Calculated properties

[LDA] YTlSSe (P6̄m2): calculated smallest direct gap = 2.050 eV
[SevenNet-0 (machine-learned potential)] AgGeSiAsP2 (P1) (remark: doubtful: it relaxed to a cell whose proportions differ from the given one's by over 8%): transverse speed of sound in a polycrystal = 1.999 km/s, elastic Debye temperature = 240.8 K
[SCAN] CuCd₂GaTe₄ (I4̄): calculated smallest direct gap = 0.496 eV
[EAM (force field)] Ta10PdPt (C2/m): bulk modulus = 185 GPa